rock-salt magnesia, N_{O}-Na_{Mg} complex, charge +1, spin 1/2, about Cs symmetry, nucleus: O with 6 Mg at 2.09 to 2.17 Å, 2.7 Å from the atom with the most spin, mean of 2 alike by DFT-HSE06 (remark: this charge is never the stable one) → ¹⁷O A-tensor eigenvalue of smallest magnitude 0.20 MHz, ¹⁷O HFC principal value Aii (second largest in magnitude) 0.30 MHz, ¹⁷O A-tensor eigenvalue of largest magnitude -14.2 MHz, A_iso^core(¹⁷O) 3.75 MHz
C (Fd-3m), Al on C's site next to N on C's site, in its lowest form at each charge by DFT-HSE06 → acceptor ionization energy (0/-) 4.78 eV, pressure coefficient of ε(0/-1) − EV 13 meV/GPa, pressure coefficient of the (0/-1) transition level relative to the conduction band, as depth below the CBM -8 meV/GPa
the gas-phase addition MoOCl3 + SiH2Cl2 → Mo(SiH2ClO)Cl4 by ωB97M-V//ωB97X-D3(BJ) (remark: not checked against measurements) → enthalpy of the doublet transition state relative to the separated reactants at 298 K 57.8 kJ/mol
theta-aluminium oxide, Hf_{Al}-Mg_{Al} complex, charge -1, spin 1/2, on the Al site with 6 O at a mean 1.93 Å and the Al site with 6 O at a mean 1.93 Å, about C1 symmetry, nucleus: Al with 4 O at 1.75 to 1.80 Å, 3.01 Å from the atom with the most spin by r2SCAN on HSE06 geometries (remark: the isotropic part lacks core polarization) → ²⁷Al Fermi contact coupling A_iso 18.3 MHz, ²⁷Al dipolar hyperfine coupling b (A∥ = a_iso + 2b) 5.98 MHz
H interstitial adjacent to the In-terminated InAs(001)/Al₂O₃ interface, 4.5 Å into the amorphous Al2O3 from interface 2, the lower cation-terminated (001) face of InAs against Al2O3, bonded to 1 O at charge +1, bonded to 2 Al at charge -1, Fermi level at the VBM of InAs, against H2 molecules by DFT-HSE06 (remark: one site in one model; its depth differs with its charge; not checked against measurements) → defect formation energy in charge state -1 2.38 eV
Li-doped wurtzite ZnO with 8.33% cation substitution and compensating O vacancies on 4.17% of O sites, zero stress, single Zn₄₄Li₄O₄₆ SQS, homogeneous polarization switching via the nonpolar h-BN-like phase by HSE06 on r2SCAN+rVV10 geometries (remark: not checked against measurements) → energy barrier for polarization reversal 104.5 meV per formula unit
otherwise clean AlN(10-10), reaction B(C2H5)3(g) + NH2* → NH(B(C2H5)2)* + C2H6(g) (exchange with a surface group; the two bonds swap partners) at a surface Al atom, a neighbouring N bears H, 1.23 nm² cell by r2SCAN+rVV10 (remark: charges from the smooth valence density) → atoms-in-molecules (Bader) charge on the reacting nitrogen in the activated complex -1.81 e, atoms-in-molecules (Bader) charge on the reacting hydrogen in the activated complex 0.28 e, atoms-in-molecules (Bader) charge on the reacting boron in the activated complex 2.01 e, atoms-in-molecules (Bader) charge on the reacting carbon in the activated complex -0.40 e
WSi2 (I4/mmm), Nb migration by the vacancy mechanism, on W's site, paired with a vacancy of W by PBEsol on r2SCAN geometries (remark: the same calculation in r2SCAN missed its lab check; may not be converged with the cell's size; a structure wasn't relaxed in its final electronic state; an upper bound) → Ea for diffusion at constant cv 6.89 eV
bare Ag(111), ordered monolayer of the phosphonic acid C11H26NO3P (R-PO(OH)2 → RPO3H* + ½ H2, R = 11-aminoundecyl), 3.47 molecules per nm², 1 per cell by rev-vdW-DF2 → number of gauche defects in the chains 0 per cell, average number of bonds to the surface 3 per molecule, average adsorbate–substrate bond length d(O–Ag) 2.40 Å
bare GaN(101̄0) surface, ordered monolayer of the thiol C12H10S (R-SH → RS* + H*, R = biphenyl-4-yl, H* on a surface anion), surface density 3.04 molecules per nm², 1 in each cell by BEEF-vdW on rev-vdW-DF2 geometries (remark: this kind of calculation missed its lab check; such changes were mostly too negative) → work function change upon coating (vacuum level shift, no band bending) -0.61 eV
net deposition reaction MoI₄(g) + 10/3 SiH₃CH₃(g) = MoSi₂(s) + 4/3 SiI₃CH₃(g) + 4 H₂(g) + 2 CH₄(g) by RPBE//rev-vdW-DF2 (remark: this method missed its lab check, putting depositions too far uphill) → ΔE_rxn (electronic) -3.46 eV, ΔG at 200 °C with each gas at 1 bar -4.63 eV, ΔG at 300 °C with each gas at 1 bar -4.86 eV, ΔG at 400 °C with each gas at 1 bar -5.11 eV
2×2-reconstructed InN(0001) surface with N adatoms and H coverage, reaction Al(CH3)3(g) + H* → Al(CH3)2* + CH4(g) (exchange with a surface group; the molecule's C atom bonds to the surface group's H atom, and the rest of the molecule stays on the surface) at a surface N adatom, surface cell area 1.30 nm² by HSE06-D3(BJ)//r2SCAN+rVV10 (remark: not checked against measurements) → transition-state energy relative to an intermediate 1.86 eV, energy of the transition state above the separated reactants -1.00 eV, reverse barrier height with respect to an intermediate 1.23 eV
homogeneous gas-phase silylation step Al(CH₃)₂Cl + Si₂Cl₆ → Al(SiCl₃)(CH₃)Cl + SiCl₃CH₃ by r2SCAN-D4//ωB97X-D3(BJ) (remark: not checked against measurements) → H(TS) − H(separated reactants) at 298 K on the singlet (S = 0) surface 98.7 kJ/mol
a-In–Ga–Zn–O with cation ratio In:Ga:Zn = 1:1:2, In atom (bonded to 5 O and 1 H; to 5 O without the defect; 1.95 Å from the defect) at an O vacancy holding one H (charge -1; as H on metal; the missing O was bonded to 2 In and 2 Zn; nearest metals Zn at 1.7 Å, Zn at 2.0 Å, In at 2.1 Å, In at 2.1 Å and In at 3.1 Å) by LAK on r2SCAN geometries (remark: such values missed their lab check, which had only other elements; a learned potential made the glass; it may ionize in a larger cell; metals trap two of the electrons, and in HSE06 such forms are almost never as stable as charge +1; the sign means little, as η is near 1) → ¹¹⁵In C_Q -156 MHz
Ge(OH)₃-SiH₃ + OH⁻ + N(CH₃)₄⁺ reaction (aqueous, Ge-Si cleavage, SiGe cluster model), explicit solvation by 3 extra waters, 1 molar etchant in preassociated form, associative channel by r2SCAN-D4/SMD//B3LYP-D4 (remark: this method missed its lab check; ωB97M-V's barriers for Ge and SiGe are far above those from measured etch rates) → effective activation Gibbs energy at 25 °C (maximum rise above the lowest preceding minimum, reactants included) 86.8 kJ/mol, log10 of the pseudo-first-order Eyring rate constant per bond in s⁻¹ at 25 °C and 1 mol/L preassociated etchant -2.4
ALD surface step SiH₄* + F* → SiH₃* + HF* on Ir(211) with 12.8 nm⁻² of preadsorbed F, 1.09 nm² surface supercell by optB88-vdW//rev-vdW-DF2 (remark: not checked against measurements; the layer rearranges into a higher form than its reference, and a lower one may exist; a pose with a barely broken bond is lower; an adsorbed state may be short-lived; it may split as it lands; the products may have a lower form, or attract) → surface reaction energy ΔE, each adsorbate in its own cell -1.07 eV
single Zn adatom on bare rutile TiO2(110), unreacted adsorbed state by r2SCAN+rVV10 (remark: this method missed its lab check; depends on the slab's thickness) → adatom binding energy Eb, free-atom reference (positive = bound) 0.39 eV
4H-SiC (P63mc), Mg on Si's site next to O on C's site, in its lowest form at each charge by DFT-HSE06 (remark: not checked against measurements) → relaxation volume of the defect with charge -1, electron chemical potential at the VBM 7.3 Å^3, relaxation volume (charge state -1, electron reservoir at the CBM) 6.9 Å^3, formation energy shift per percent of tensile biaxial (001) strain, q = -1, at EF = EV -108 meV/%, minimum ∂E_form/∂ε over orientations, uniaxial tension along [100] with lateral relaxation, charge state -1, Fermi level at Ev -52 meV/%, maximum strain derivative of the defect formation energy over orientations, uniaxial tension along [100], charge state -1, Fermi level at the VBM -24 meV/%
titanium mononitride (TiN) (#225), interstitial Ir diffusion by optB86b-vdW on r2SCAN geometries (remark: not checked against measurements) → barrier to long-range 3D migration 0.57 eV, formation energy of the highest transition state for Ir migration, referenced to bulk Ir 11.26 eV
zircon (ZrSiO₄), Pd_{Zr} by DFT-r2SCAN → Pd–O nearest-neighbour bond length for charge 0 1.97 Å, displacement of Pd from the lattice site in charge state 0 0.45 Å, Pd–O nearest-neighbour bond length for charge -1 2.02 Å, displacement of Pd from the lattice site in charge state -1 0.36 Å, Pd–O nearest-neighbour bond length for charge -2 2.17 Å, displacement of Pd from the lattice site in charge state -2 0.30 Å
Dy2O3 (Ia-3), Pd on Dy's site, on the 8a site with 6 O neighbours at a mean 2.28 Å by G0W0@r2SCAN + r2SCAN relaxation energies (remark: less sure for a partly filled d or f shell; the host's gap may be too narrow; not converged with the cell's size; not checked against measurements) → ε(+/0) − Ev 2.41 eV
the reaction N2H4* → 2 NH2* on Ru(0001) precovered with 1.3 hfac per nm², 1.59 nm² cell, hfac: hexafluoroacetylacetonate by r2SCAN+rVV10//rev-vdW-DF2 (remark: the same calculation in rev-vdW-DF2 missed its lab check on clean surfaces' barriers; the clean surface's cell may differ in width) → change in transition-state energy from the clean surface, with both energies relative to the gas -0.43 eV
Si(111) with each topmost Si atom capped by a single OH group, band of the skeletal bend at Mo bonded to Cl and three O (mixed with the torsion of OH bonded to Si; 2 modes per cell) at the reacting site after the step O-H* + MoO2Cl2 → O-MoO2Cl* + HCl, 1.2 nm² supercell by rev-vdW-DF2 (remark: not checked against measurements; an idealized termination; the product may have lower forms) → absolute IR intensity A per cell (E-field perpendicular to the surface) 2.6 km/mol
InF₃ (011̄2), reaction In(SCH3)* + F* + CH3SH(g) → In(SCH3)2* + HF(g) at a top In atom (originally bonded to 6 F), surface unit cell of 1.17 nm² by RPBE//r2SCAN+rVV10 (remark: not checked against measurements) → reaction energy for uptake of the ligand 0.40 eV
the gas-phase silylation VOCl3 + Si2Cl6 → VO(SiCl3)Cl2 + SiCl4 by PBE0-D3(BJ)//ωB97X-D3(BJ) (remark: not checked against measurements; a species has a lower, rearranged form) → ΔH_rxn at 298 K 21.9 kJ/mol
orthorhombic Hf₀.₅Zr₀.₅O₂ sandwiched between two TiN(111) electrodes with 5.6 extra O/nm², added O atom (bonded to 6 Ti at 2.22 to 2.25 Å; 3.5 Å into the electrode from the electrode's outer plane that the polarization points towards) at O on N's site (3.5 Å into the electrode from the electrode's outer plane that the polarization points towards) in a stack by PBEsol ΔSCF on r2SCAN geometries (remark: atoms' shifts narrowly missed their lab check; one small model of the interface; the oxide has a head-to-head domain wall) → O 1s CEBE (zero at EF, scale calibrated to one measured line) 531.33 eV
clean Rh(111) surface, O atom (bonded to C; O-C 1.18 Å; one of 4 alike) of intact adsorbed dicobalt hexacarbonyl tert-butylacetylene, surface coverage 1.01 nm⁻² by RPBE ΔSCF on r2SCAN+rVV10 geometries (remark: its lab check passed, but had no case like this; partly dissociated, with a bond stretched by over 18%; at best metastable, as a reacted form is lower) → binding energy of the O 1s photoemission line (zero at the Fermi level, calibrated using one measured line) 530.89 eV
amorphous In-Ga oxide (In:Ga = 1:5), Ga atom (bonded to 4 O and 1 H; to 4 O without the defect; 1.73 Å from the defect) at an O vacancy holding one H (charge +1; as H on metal; the missing O was bonded to 1 In and 2 Ga; nearest metals Ga at 1.7 Å, Ga at 1.8 Å, In at 2.6 Å, Ga at 3.3 Å and In at 3.7 Å) by LAK on r2SCAN geometries (remark: such values missed their lab check; a learned potential made the glass) → ⁷¹Ga NMR quadrupolar coupling parameter C_Q 16.5 MHz
gaseous In(allyl), name: (allyl)indium by G0W0@ωB97X-D3(BJ)//ωB97X-D3(BJ) (remark: not checked against measurements; a structure keeps a stray imaginary mode) → electron binding energy of occupied level 2, numbered downward from the highest with degenerate levels taken together 8.8 eV, electron binding energy of occupied level 3, numbered downward from the highest with degenerate levels taken together 12.5 eV, electron binding energy of occupied level 4, numbered downward from the highest with degenerate levels taken together 12.7 eV, electron binding energy of occupied level 5, numbered downward from the highest with degenerate levels taken together 13.1 eV, electron binding energy of occupied level 6, numbered downward from the highest with degenerate levels taken together 14.5 eV, electron binding energy of occupied level 7, numbered downward from the highest with degenerate levels taken together 15.9 eV
gaseous Sn(allyl)Cl3, name: (allyl)trichlorotin by binary-encounter-Bethe (BEB) theory on G0W0 levels//ωB97X-D3(BJ) (remark: not checked against measurements) → total electron impact ionisation cross-section at 70 eV 21.4 Å², total electron impact ionisation cross-section at 100 eV 20.4 Å², total electron impact ionisation cross-section at 200 eV 15.7 Å², total electron impact ionisation cross-section at 500 eV 8.94 Å², total electron impact ionisation cross-section at 1000 eV 5.35 Å²
gas-phase protolysis MoH2(EtCp)2 + HI → MoH(EtCp)2I + H2 by ωB97M-V//ωB97X-D3(BJ) (remark: this method missed its lab check on activation energies) → H(TS) − H(separated reactants) at 298 K on the singlet (S = 0) surface 70.5 kJ/mol
the gas-phase protolysis GeH2(OH)2 + H2O → GeH(OH)3 + H2 by r2SCAN-D4//ωB97X-D3(BJ) → ΔH_rxn at 298 K -45.6 kJ/mol